DFT results

Compound; Symmetry; Method; Result
CuInSiTe4; I-4; at 0 K, r2SCAN+rVV10; "largest linear electro-optic coefficient at constant strain 5.96 pm/V; maximum clamped electro-optic figure of merit n³r 203.1 pm/V; maximum clamped electro-optic figure of merit n³r/ε (ε along the field) 16.06 pm/V"
orthorhombic AgCdAlTe3; C222, no. 21; at 0 K, r2SCAN; "largest linear electro-optic coefficient at constant strain 4.96 pm/V; maximum clamped electro-optic figure of merit n³r 103.6 pm/V; maximum clamped electro-optic figure of merit n³r/ε (ε along the field) 10.29 pm/V"
cubic ZnTe; -; at 0 K, r2SCAN; "largest linear electro-optic coefficient at constant strain 4.47 pm/V; largest clamped electro-optic figure of merit n³r/ε with ε along the field 9.35 pm/V; maximum clamped electro-optic figure of merit n³r 98.2 pm/V"
tetragonal BeCdSn2P4; I-4, no. 82; at 0 K, r2SCAN; "largest linear electro-optic coefficient at constant strain 2.23 pm/V; maximum clamped electro-optic figure of merit n³r/ε (ε along the field) 5.86 pm/V; maximum clamped electro-optic figure of merit n³r 74.4 pm/V"
orthorhombic In3PS3; Cmc2_1, no. 36; at 0 K, r2SCAN; "largest linear electro-optic coefficient at constant strain 5.13 pm/V; maximum clamped electro-optic figure of merit n³r 80.6 pm/V; largest clamped electro-optic figure of merit n³r/ε with ε along the field 6.73 pm/V"
orthorhombic AsHS2; Pna2_1, no. 33; at 0 K, PBEsol; "largest linear electro-optic coefficient at constant strain 30.79 pm/V; maximum clamped electro-optic figure of merit n³r 945.1 pm/V; largest clamped electro-optic figure of merit n³r/ε with ε along the field 36.33 pm/V"
monoclinic LaAgZnAs2; P2/m, no. 10; at 0 K, the Pockels tensor; "largest linear electro-optic coefficient at constant strain 0.00 pm/V; maximum clamped electro-optic figure of merit n³r 0.00 pm/V; maximum clamped electro-optic figure of merit n³r/ε (ε along the field) 0.00 pm/V"
defect chalcopyrite ZnGa2Se4; -; at 0 K, r2SCAN; "largest linear electro-optic coefficient at constant strain 3.85 pm/V; largest clamped electro-optic figure of merit n³r/ε with ε along the field 6.89 pm/V; maximum clamped electro-optic figure of merit n³r 67.2 pm/V"
hexagonal K6MgTe4; P6_3mc, no. 186; at 0 K, r2SCAN+rVV10; "largest linear electro-optic coefficient at constant strain 3.63 pm/V; maximum clamped electro-optic figure of merit n³r 26.6 pm/V; maximum clamped electro-optic figure of merit n³r/ε (ε along the field) 3.73 pm/V"
rhombohedral Ba3Tm4O9; R3, no. 146; at 0 K, r2SCAN; "largest linear electro-optic coefficient at constant strain 2.98 pm/V; largest clamped electro-optic figure of merit n³r/ε with ε along the field 1.17 pm/V; maximum clamped electro-optic figure of merit n³r 22.7 pm/V"
orthorhombic NaBa3Ti5Ta3O21; Cmc2_1, no. 36; at 0 K, LDA; "largest linear electro-optic coefficient at constant strain 3.23 pm/V; maximum clamped electro-optic figure of merit n³r 43.6 pm/V; largest clamped electro-optic figure of merit n³r/ε with ε along the field 0.77 pm/V"
monoclinic Na4PbSi2Se6; C2, no. 5; at 0 K, r2SCAN+rVV10; "largest linear electro-optic coefficient at constant strain 4.25 pm/V; maximum clamped electro-optic figure of merit n³r 60.2 pm/V; largest clamped electro-optic figure of merit n³r/ε with ε along the field 4.63 pm/V"